Calculated properties

1. ruthenium (0001) bearing a complete H adlayer in the fcc positions, surface Ru atom (bonded to 2 H and 9 Ru, and to F of the adsorbate; level with the adsorbate-free surface's top heavy atom) beside reacted ClF3 (split into ClF2 (on Ru) and F (on Ru)), areal coverage of 0.99 per square nanometer: RPBE ΔSCF on r2SCAN+rVV10 geometries (remark: its lab check passed, but had no case like this; other products may be lower) binding energy of the Ru 3d5/2 photoemission line (zero at the Fermi level, calibrated using one measured line) 280.06 eV, Ru 3d5/2 binding energy shift relative to the substrate peak 0.06 eV